crystal & space group & case & functional & remark & result \\
\hline
rhombohedral LiH$_{3}$N$_{3}$C$_{3}$O$_{3}$Cl & No. 160 & S$_{Cl}$, 1-in-4 replacement & optB88-vdW & - & net spin moment of the cell 1 μB; largest spin moment on one atom 0.506 μB \\
CoC$_{4}$N$_{2}$H$_{4}$Cl$_{2}$ & - & Si$_{C}$ in a sheet, 1-in-8 replacement & PBEsol & doubtful: the cell isn't fully relaxed & ionization potential 4.41 eV \\
monoclinic Ag$_{7}$AuGe$_{2}$Sb & No. 8 & - & HSE06 & - & formation energy 0.08 eV/atom \\
tetragonal PdAu$_{8}$(110) & No. 139 & 6.1-Å-thick slab & PBEsol & doubtful & work function 5.28 eV \\
trigonal Y$_{2}$ZnGa$_{3}$ & No. 156 & - & PBEsol & - & density of states within about 0.2 eV of the Fermi level 0.479 states/eV per atom; shear modulus (Hill average) 56.18 GPa; Young's modulus (Hill average) 137.0 GPa; elastic constant C11 172.9 GPa; elastic constant C12 39.52 GPa; elastic constant C13 59.18 GPa \\
monoclinic Pd$_{2}$AsTe & No. 14 & - & r²SCAN+SOC & - & density of states within about 0.4 eV of the Fermi level 0.452 states/eV per atom \\
Cd3Zn2Se2Te3 & R3m & (11-20) surface, 6.5 Å film & HISS & - & ionization potential 6.15 eV \\
Rb2CrF5 & P4/mmm & neutral F vacancy (5-fold site), 32-atom cell & PBEsol+DMFT & - & largest lasting moment of a d shell in the paramagnet 3.889 μB; largest instantaneous moment of a d shell 3.926 μB \\